With r2SCAN meta-GGA, we obtain for Ag$_3$AsS$_4$ (Pmn2$_1$) a hole mass (harmonic mean over directions) of 0.632 m_e.